[LAK on r²SCAN geometries] amorphous Ga-Zn oxide (Ga:Zn = 1:5), Zn atom (neighbours O at 1.83, 1.91 and 2.09 Å; nearest metal Ga at 2.79 Å; 1.91 Å from the defect) at an O vacancy (charge +1; the missing O was bonded to 1 Ga and 3 Zn; nearest metals Ga at 1.7 Å, Zn at 1.9 Å, Zn at 2.5 Å, Zn at 2.7 Å and Ga at 3.2 Å) (remark: not checked against measurements; a learned potential made the glass; the isotropic part lacks core polarization; this form is never the stable one in HSE06): contact hyperfine coupling to the Zn-67 nucleus = 18.5 MHz, principal ⁶⁷Zn hyperfine coupling constant of smallest magnitude = 8.5 MHz, intermediate-magnitude principal component of the zinc-67 hyperfine interaction = 15.7 MHz, ⁶⁷Zn hyperfine principal value (largest in magnitude) = 31.3 MHz